First-principles data

Am1 Fr4 O5 in No. 5 was studied in r²SCAN, where its density-of-states mass of conduction electrons equals 11 m₀, its effective density of states in the conduction band at room temperature equals 9.6e+20 cm^-3, its E(next same-spin CB) − E(lowest CB) equals 0.00 eV, its effective mass of holes equals 20 m₀, its hole density-of-states effective mass equals 13 m₀ and its effective density of states in the valence band at room temperature equals 1.2e+21 cm^-3.
Within r²SCAN+rVV10, C$_{10}$H$_{10}$BiN$_{11}$ in No. 36 is found to have an effective hole mass parallel to b of 3.0 m₀ and a m$_h$* (∥ c) of 4.5 m₀.
Er(ClO4)3·H2O in P-1 was studied in r²SCAN, where its B$_0$ equals 24 GPa.
Within r²SCAN+U, Ba1 F6 Mo1 Na1 in No. 149 is found to have an energy separation to the next valence band of the same spin of 0.00 eV.
Al7 Ca6 F1 O16 in No. 122 was studied in r²SCAN shifted to the HSE06 gap, where its direct absorption onset at α = 1 μm⁻¹ equals 5.86 eV, its calculated absorption onset energy minus bandgap equals 0.41 eV, its direct absorption onset at α = 10 μm⁻¹ equals 6.60 eV, its optical absorption coefficient for vertical transitions at a wavelength of 589 nm equals 0.00 per μm and its maximum theoretical PV efficiency for a 0.5-micrometer-thick absorber (direct absorption only) equals 0.0 %.
AcRhRuO6 in P312 was studied in r²SCAN, where its average QTAIM atomic volume of Rh equals 11.1 Å3, its average QTAIM atomic volume of Ac equals 22.5 Å3, its average QTAIM atomic volume of Ru equals 9.9 Å3 and its average QTAIM atomic volume of O equals 13.7 Å3.
Within HSE, Ba2CoCl6 in P21/c is found to have a max abs(m) in Co atomic spheres of 2.67 Bohr magnetons.
Within r²SCAN, B3 Mo3 Pt1 in No. 63 is found to have a mean Bader effective charge Q$_B$ of Mo of 0.85 e, a mean Bader effective charge Q$_B$ of Pt of -0.99 e and a mean Bader effective charge Q$_B$ of B of -0.52 e.